Simulation summary

Q: What does r2SCAN-L give for the Zr-Au-Al compound ZrAuAl5 [P4/mmm]?
A: The theoretical band gap is 0.00 eV.